Within TASK on r2SCAN geometries, InSb (F-43m) with S on 1.56% of the Sb sites (2.3×10²⁰ cm⁻³) (periodic array of neutral dopants, at the undoped r2SCAN+rVV10 lattice, no spin-orbit coupling) (remark: not checked against measurements) is found to have a band velocity relative to the undoped band's (corrected for the array's band folding, at the Fermi surface) of 0.96, a spectral weight kept by the unfolded band (at the Fermi surface) of 95 %, a share of the band on S (at the Fermi surface) of 1.6 % and a share of the band on the replaced atom before doping (at the Fermi surface) of 0.8 %.
F-43m 3C-SiC with 1.56% Pb occupancy of the Si site (7.6×10²⁰ cm⁻³) (periodic dopants in the neutral charge state, lattice vectors of the r2SCAN-relaxed undoped host, spin-orbit effects omitted) was studied in TASK on r2SCAN geometries (remark: not checked against measurements), where its band velocity relative to the undoped band's (corrected for the array's band folding, conduction band, at the level that one electron per dopant would reach) equals 0.99, its spectral weight kept by the unfolded band (conduction band, at the level that one electron per dopant would reach) equals 98 %, its share of the band on Pb (conduction band, at the level that one electron per dopant would reach) equals 1.4 % and its share of the band on the replaced atom before doping (conduction band, at the level that one electron per dopant would reach) equals 1.1 %.
the F-43m phase of AlP with C-for-P substitution at 6.25% of the P positions (doping level 1.5×10²¹ cm⁻³) (periodic dopants in the neutral charge state, lattice vectors of the r2SCAN-relaxed undoped host, spin-orbit effects omitted) was studied in LAK on r2SCAN geometries (remark: not checked against measurements), where its band velocity relative to the undoped band's (corrected for the array's band folding, at the Fermi surface) equals 0.98, its spectral weight kept by the unfolded band (at the Fermi surface) equals 97 %, its share of the band on C (at the Fermi surface) equals 3.4 % and its share of the band on the replaced atom before doping (at the Fermi surface) equals 5.1 %.
heavily doped SiGe (F-43m) with 1.56% substitution of Ge by Pb ([Pb] = 3.7×10²⁰ cm⁻³) (periodically doped ordered alloy, neutral impurities, r2SCAN cell parameters from before doping, excluding SOC) was studied in r2SCAN (remark: not checked against measurements), where its band velocity relative to the undoped band's (corrected for the array's band folding, conduction band, at the level that one electron per dopant would reach) equals 1, its spectral weight kept by the unfolded band (conduction band, at the level that one electron per dopant would reach) equals 98 %, its share of the band on Pb (conduction band, at the level that one electron per dopant would reach) equals 1.1 % and its share of the band on the replaced atom before doping (conduction band, at the level that one electron per dopant would reach) equals 0.8 %.
Within TASK on r2SCAN geometries, heavily doped AlP (F-43m) with 3.12% substitution of Al by Be ([Be] = 7.6×10²⁰ cm⁻³) (periodic dopants in the neutral charge state, lattice vectors of the r2SCAN-relaxed undoped host, spin-orbit effects omitted) (remark: not checked against measurements) is found to have a band velocity relative to the undoped band's (corrected for the array's band folding, at the Fermi surface) of 0.99, a spectral weight kept by the unfolded band (at the Fermi surface) of 95 %, a share of the band on Be (at the Fermi surface) of 1.2 % and a share of the band on the replaced atom before doping (at the Fermi surface) of 0.5 %.
InGaZnO4 (space group R3m) with 6.25% La substitution on the Ga sublattice (7.7×10²⁰ cm⁻³) (gallium and zinc occupying different crystal layers, neutral dopant superlattice, r2SCAN cell parameters of the undoped host, SOC excluded) was studied in TASK on r2SCAN geometries (remark: not checked against measurements), where its band velocity relative to the undoped band's (corrected for the array's band folding, conduction band, at the level that one electron per dopant would reach) equals 0.98, its spectral weight kept by the unfolded band (conduction band, at the level that one electron per dopant would reach) equals 95 %, its share of the band on La (conduction band, at the level that one electron per dopant would reach) equals 0.8 % and its share of the band on the replaced atom before doping (conduction band, at the level that one electron per dopant would reach) equals 1.1 %.
Sb-substituted rutile GeO2 (P42/mnm) ([Sb] = 7.5×10²⁰ cm⁻³, 2.08% of Ge sites) (periodic dopants in the neutral charge state, lattice vectors of the r2SCAN-relaxed undoped host, spin-orbit effects omitted) was studied in r2SCAN (remark: not checked against measurements), where its band velocity relative to the undoped band's (corrected for the array's band folding, at the Fermi surface) equals 0.99, its spectral weight kept by the unfolded band (at the Fermi surface) equals 96 %, its share of the band on Sb (at the Fermi surface) equals 4.7 % and its share of the band on the replaced atom before doping (at the Fermi surface) equals 1.2 %.
Within r2SCAN, heavily doped AlAs (F-43m) with 3.12% substitution of As by C ([C] = 6.8×10²⁰ cm⁻³) (periodic dopants in the neutral charge state, lattice vectors of the r2SCAN-relaxed undoped host, spin-orbit effects omitted) (remark: not checked against measurements) is found to have a band velocity relative to the undoped band's (corrected for the array's band folding, at the Fermi surface) of 0.98, a spectral weight kept by the unfolded band (at the Fermi surface) of 93 %, a share of the band on C (at the Fermi surface) of 1.1 % and a share of the band on the replaced atom before doping (at the Fermi surface) of 2.6 %.
Within HSE06 on r2SCAN geometries, α-Ga2O3 (R-3c) doped with Ce on 3.12% of the Ga sites (1.3×10²¹ cm⁻³) (periodic dopants in the neutral charge state, lattice vectors of the r2SCAN-relaxed undoped host, spin-orbit effects omitted) (remark: not checked against measurements) is found to have a band velocity relative to the undoped band's (corrected for the array's band folding, conduction band, at the level that one electron per dopant would reach) of 1, a spectral weight kept by the unfolded band (conduction band, at the level that one electron per dopant would reach) of 94 %, a share of the band on Ce (conduction band, at the level that one electron per dopant would reach) of 0.5 % and a share of the band on the replaced atom before doping (conduction band, at the level that one electron per dopant would reach) of 1.6 %.
Within r2SCAN, heavily doped BAs (F-43m) with 1.56% substitution of As by O ([O] = 5.7×10²⁰ cm⁻³) (periodically repeated neutral impurities of C2v symmetry, r2SCAN lattice of the pure host, spin-orbit coupling not included) (remark: not checked against measurements; another form is close in energy, and other methods may prefer it) is found to have a band velocity relative to the undoped band's (corrected for the array's band folding, conduction band, at the level that one electron per dopant would reach) of 0.91, a spectral weight kept by the unfolded band (conduction band, at the level that one electron per dopant would reach) of 74 %, a share of the band on O (conduction band, at the level that one electron per dopant would reach) of 0.6 % and a share of the band on the replaced atom before doping (conduction band, at the level that one electron per dopant would reach) of 0.9 %.
bulk GaN (P63mc) in which arsenic occupies 6.25% of the nitrogen positions (impurity density 2.7×10²¹ cm⁻³) (periodic dopants in the neutral charge state, lattice vectors of the r2SCAN-relaxed undoped host, spin-orbit effects omitted) was studied in HSE06 on r2SCAN geometries (remark: not checked against measurements), where its band velocity relative to the undoped band's (corrected for the array's band folding, conduction band, at the level that one electron per dopant would reach) equals 0.99, its spectral weight kept by the unfolded band (conduction band, at the level that one electron per dopant would reach) equals 70 %, its share of the band on As (conduction band, at the level that one electron per dopant would reach) equals 0.5 % and its share of the band on the replaced atom before doping (conduction band, at the level that one electron per dopant would reach) equals 4.1 %.
Within r2SCAN, β-Ga2O3 (C2/m) with substitutional I_O at a concentration of 3.2×10²¹ cm⁻³ (5.56% of O sites) (q = 0 dopants in a periodic supercell, 3 Ga first neighbours incl. 1 tetrahedral Ga, undoped-host r2SCAN lattice parameters, scalar-relativistic) (remark: not checked against measurements; the mass is rough, as the band is strongly mixed) is found to have a band velocity relative to the undoped band's (corrected for the array's band folding, at the Fermi surface) of 0.90.
W-substituted cubic SrTiO3 (Pm-3m) ([W] = 6.2×10²⁰ cm⁻³, 3.7% of Ti sites) (periodic dopants in the neutral charge state, lattice vectors of the r2SCAN-relaxed undoped host, spin-orbit effects omitted) was studied in LAK on r2SCAN geometries (remark: not checked against measurements; the mass is rough, as the band is strongly mixed), where its band velocity relative to the undoped band's (corrected for the array's band folding, at the Fermi surface) equals 1.03.
Within TASK on r2SCAN geometries, heavily doped AlAs (F-43m) with 1.56% substitution of Al by C ([C] = 3.4×10²⁰ cm⁻³) (periodic dopants in the neutral charge state, lattice vectors of the r2SCAN-relaxed undoped host, spin-orbit effects omitted) (remark: not checked against measurements) is found to have a band velocity relative to the undoped band's (corrected for the array's band folding, conduction band, at the level that one electron per dopant would reach) of 0.80, a spectral weight kept by the unfolded band (conduction band, at the level that one electron per dopant would reach) of 76 %, a share of the band on C (conduction band, at the level that one electron per dopant would reach) of 11 % and a share of the band on the replaced atom before doping (conduction band, at the level that one electron per dopant would reach) of 0.9 %.
SiGe (F-43m) with Be on 6.25% of the Ge sites (1.5×10²¹ cm⁻³) (ordered alloy, periodic array of neutral dopants, at the undoped r2SCAN lattice, no spin-orbit coupling) was studied in r2SCAN (remark: not checked against measurements), where its band velocity relative to the undoped band's (corrected for the array's band folding, at the Fermi surface) equals 0.99, its spectral weight kept by the unfolded band (at the Fermi surface) equals 82 %, its share of the band on Be (at the Fermi surface) equals 3.8 % and its share of the band on the replaced atom before doping (at the Fermi surface) equals 3.7 %.
Within LAK on r2SCAN geometries, heavily doped GaSb (F-43m) with 3.12% substitution of Ga by Hg ([Hg] = 5.5×10²⁰ cm⁻³) (periodic impurity array (q = 0), undoped r2SCAN+rVV10 latt. params., w/o SOC) (remark: not checked against measurements) is found to have a band velocity relative to the undoped band's (corrected for the array's band folding, at the Fermi surface) of 0.99, a spectral weight kept by the unfolded band (at the Fermi surface) of 85 %, a share of the band on Hg (at the Fermi surface) of 3.6 % and a share of the band on the replaced atom before doping (at the Fermi surface) of 0.8 %.
bulk ZnO (P63mc) in which phosphorus occupies 6.25% of the zinc positions (impurity density 2.6×10²¹ cm⁻³) (neutral dopants repeated periodically, r2SCAN lattice constants of the undoped host, site symmetry m (Cs), SOC neglected) was studied in TASK on r2SCAN geometries (remark: not checked against measurements; the mass is rough, as the band is strongly mixed), where its band velocity relative to the undoped band's (corrected for the array's band folding, at the Fermi surface) equals 0.86.
Within r2SCAN, Ta-substituted rutile GeO2 (P42/mnm) ([Ta] = 7.5×10²⁰ cm⁻³, 2.08% of Ge sites) (periodic dopants in the neutral charge state, lattice vectors of the r2SCAN-relaxed undoped host, spin-orbit effects omitted) (remark: not checked against measurements; dopant states pin the Fermi level, so the carrier count is an estimate) is found to have a band velocity relative to the undoped band's (corrected for the array's band folding, conduction band, at the level that 0.5 electrons per dopant would reach) of 0.98, a spectral weight kept by the unfolded band (conduction band, at the level that 0.5 electrons per dopant would reach) of 97 %, a share of the band on Ta (conduction band, at the level that 0.5 electrons per dopant would reach) of 0.2 % and a share of the band on the replaced atom before doping (conduction band, at the level that 0.5 electrons per dopant would reach) of 1.2 %.
the F-43m phase of AlSb with Ge-for-Sb substitution at 6.25% of the Sb positions (doping level 1.1×10²¹ cm⁻³) (periodic impurity array (q = 0), undoped r2SCAN+rVV10 latt. params., w/o SOC) was studied in r2SCAN (remark: not checked against measurements), where its band velocity relative to the undoped band's (corrected for the array's band folding, at the Fermi surface) equals 1, its spectral weight kept by the unfolded band (at the Fermi surface) equals 93 %, its share of the band on Ge (at the Fermi surface) equals 7.6 % and its share of the band on the replaced atom before doping (at the Fermi surface) equals 5.4 %.
Within LAK on r2SCAN geometries, the F-43m phase of BAs with Ge-for-As substitution at 3.12% of the As positions (doping level 1.1×10²¹ cm⁻³) (periodic dopants in the neutral charge state, lattice vectors of the r2SCAN-relaxed undoped host, spin-orbit effects omitted) (remark: not checked against measurements) is found to have a band velocity relative to the undoped band's (corrected for the array's band folding, at the Fermi surface) of 0.98, a spectral weight kept by the unfolded band (at the Fermi surface) of 93 %, a share of the band on Ge (at the Fermi surface) of 5.3 % and a share of the band on the replaced atom before doping (at the Fermi surface) of 1.7 %.
Mn-doped 3C-SiC (F-43m) with 3.12% of the Si sites substituted (1.5×10²¹ cm⁻³) (periodic dopants in the neutral charge state, lattice vectors of the r2SCAN-relaxed undoped host, spin-orbit effects omitted) was studied in r2SCAN (remark: not checked against measurements), where its band velocity relative to the undoped band's (corrected for the array's band folding, conduction band, at the level that one electron per dopant would reach) equals 0.84, its spectral weight kept by the unfolded band (conduction band, at the level that one electron per dopant would reach) equals 75 %, its share of the band on Mn (conduction band, at the level that one electron per dopant would reach) equals 21 % and its share of the band on the replaced atom before doping (conduction band, at the level that one electron per dopant would reach) equals 2.3 %.
heavily doped GaP (F-43m) with 3.12% substitution of Ga by Zn ([Zn] = 7.7×10²⁰ cm⁻³) (periodic dopants in the neutral charge state, lattice vectors of the r2SCAN-relaxed undoped host, spin-orbit effects omitted) was studied in LAK on r2SCAN geometries (remark: not checked against measurements), where its band velocity relative to the undoped band's (corrected for the array's band folding, at the Fermi surface) equals 0.98, its spectral weight kept by the unfolded band (at the Fermi surface) equals 93 %, its share of the band on Zn (at the Fermi surface) equals 3.2 % and its share of the band on the replaced atom before doping (at the Fermi surface) equals 0.8 %.
4H-SiC (P63mc) doped with magnesium to 1.3×10²¹ cm⁻³ (2.78% of the carbon sites) (periodic array of neutral dopants, site beside 4 Si (quasi-cubic), at the undoped r2SCAN lattice, site symmetry 1, no spin-orbit coupling) was studied in TASK on r2SCAN geometries (remark: not checked against measurements; another form is close in energy, and other methods may prefer it), where its band velocity relative to the undoped band's (corrected for the array's band folding, valence band, at the level that one hole per dopant would reach) equals 0.93, its spectral weight kept by the unfolded band (valence band, at the level that one hole per dopant would reach) equals 84 %, its share of the band on Mg (valence band, at the level that one hole per dopant would reach) equals 0.2 % and its share of the band on the replaced atom before doping (valence band, at the level that one hole per dopant would reach) equals 2.0 %.
Within TASK on r2SCAN geometries, InN (P63mc) with Sn on 1.39% of the In sites (4.5×10²⁰ cm⁻³) (periodic array of neutral dopants, at the undoped r2SCAN lattice, no spin-orbit coupling) (remark: not checked against measurements) is found to have a band velocity relative to the undoped band's (corrected for the array's band folding, at the Fermi surface) of 1, a spectral weight kept by the unfolded band (at the Fermi surface) of 99 %, a share of the band on Sn (at the Fermi surface) of 0.9 % and a share of the band on the replaced atom before doping (at the Fermi surface) of 0.5 %.
heavily doped AlAs (F-43m) with 3.12% substitution of Al by Mg ([Mg] = 6.8×10²⁰ cm⁻³) (periodic dopants in the neutral charge state, lattice vectors of the r2SCAN-relaxed undoped host, spin-orbit effects omitted) was studied in r2SCAN (remark: not checked against measurements), where its band velocity relative to the undoped band's (corrected for the array's band folding, at the Fermi surface) equals 0.95, its spectral weight kept by the unfolded band (at the Fermi surface) equals 84 %, its share of the band on Mg (at the Fermi surface) equals 1.1 % and its share of the band on the replaced atom before doping (at the Fermi surface) equals 0.5 %.
Within HSE06 on r2SCAN geometries, Ia-3 In2O3 with 9.5×10²⁰ Te atoms/cm³ occupying 3.12% of the In positions (neutral dopants periodically arranged on sites of symmetry 3 with 6-fold oxygen coordination, undoped lattice constants from r2SCAN, SOC omitted) (remark: not checked against measurements; another form is close in energy, and other methods may prefer it) is found to have a band velocity relative to the undoped band's (corrected for the array's band folding, at the Fermi surface) of 0.93, a spectral weight kept by the unfolded band (at the Fermi surface) of 86 %, a share of the band on Te (at the Fermi surface) of 2.8 % and a share of the band on the replaced atom before doping (at the Fermi surface) of 1.7 %.
Within r2SCAN, CdTe (F-43m) with Li on 3.12% of the Cd sites (4.5×10²⁰ cm⁻³) (periodic array of neutral dopants, at the undoped r2SCAN+rVV10 lattice, no spin-orbit coupling) (remark: not checked against measurements) is found to have a band velocity relative to the undoped band's (corrected for the array's band folding, at the Fermi surface) of 0.97, a spectral weight kept by the unfolded band (at the Fermi surface) of 98 %, a share of the band on Li (at the Fermi surface) of 0.2 % and a share of the band on the replaced atom before doping (at the Fermi surface) of 0.5 %.
4H-SiC (P63mc) at a substitutional Mg doping level of 7.6×10²⁰/cm³ (1.56% of Si lattice sites) (neutral dopant in a periodic supercell, quasi-cubic site with 4 C neighbors, undoped r2SCAN lattice parameters, 3m site symmetry, without SOC) was studied in LAK on r2SCAN geometries (remark: not checked against measurements; another form is close in energy, and other methods may prefer it), where its band velocity relative to the undoped band's (corrected for the array's band folding, valence band, at the level that one hole per dopant would reach) equals 0.87, its spectral weight kept by the unfolded band (valence band, at the level that one hole per dopant would reach) equals 70 %, its share of the band on Mg (valence band, at the level that one hole per dopant would reach) equals 1.0 % and its share of the band on the replaced atom before doping (valence band, at the level that one hole per dopant would reach) equals 0.4 %.
bulk ZnO (P63mc) in which lead occupies 2.78% of the zinc positions (impurity density 1.2×10²¹ cm⁻³) (periodic dopants in the neutral charge state, lattice vectors of the r2SCAN-relaxed undoped host, spin-orbit effects omitted) was studied in HSE06 on r2SCAN geometries (remark: not checked against measurements), where its band velocity relative to the undoped band's (corrected for the array's band folding, conduction band, at the level that one electron per dopant would reach) equals 0.92, its spectral weight kept by the unfolded band (conduction band, at the level that one electron per dopant would reach) equals 81 %, its share of the band on Pb (conduction band, at the level that one electron per dopant would reach) equals 3.6 % and its share of the band on the replaced atom before doping (conduction band, at the level that one electron per dopant would reach) equals 1.3 %.
Within TASK on r2SCAN geometries, S-substituted In2O3 (Ia-3, 4.17% of the O sublattice, dopant concentration 1.9×10²¹ cm⁻³) (periodic dopants in the neutral charge state, lattice vectors of the r2SCAN-relaxed undoped host, spin-orbit effects omitted) (remark: not checked against measurements) is found to have a band velocity relative to the undoped band's (corrected for the array's band folding, conduction band, at the level that one electron per dopant would reach) of 0.99, a spectral weight kept by the unfolded band (conduction band, at the level that one electron per dopant would reach) of 95 %, a share of the band on S (conduction band, at the level that one electron per dopant would reach) of 2.6 % and a share of the band on the replaced atom before doping (conduction band, at the level that one electron per dopant would reach) of 1.9 %.
wurtzite CdSe (P63mc) with I on 1.39% of the Se sites (2.4×10²⁰ cm⁻³) (periodic array of neutral dopants, at the undoped r2SCAN+rVV10 lattice, no spin-orbit coupling) was studied in TASK on r2SCAN geometries (remark: not checked against measurements), where its band velocity relative to the undoped band's (corrected for the array's band folding, at the Fermi surface) equals 1, its spectral weight kept by the unfolded band (at the Fermi surface) equals 99 %, its share of the band on I (at the Fermi surface) equals 0.5 % and its share of the band on the replaced atom before doping (at the Fermi surface) equals 0.6 %.
Within r2SCAN, heavily doped ZnTe (F-43m) with 1.56% substitution of Zn by Li ([Li] = 2.8×10²⁰ cm⁻³) (periodic impurity array (q = 0), undoped r2SCAN+rVV10 latt. params., w/o SOC) (remark: not checked against measurements) is found to have a band velocity relative to the undoped band's (corrected for the array's band folding, at the Fermi surface) of 0.97, a spectral weight kept by the unfolded band (at the Fermi surface) of 96 %, a share of the band on Li (at the Fermi surface) of 0.3 % and a share of the band on the replaced atom before doping (at the Fermi surface) of 0.3 %.